First-principles data

Hf₄KSi₆Te₂ (space group Cmmm) | r2SCAN+rVV10 | heat of formation: -0.74 eV/atom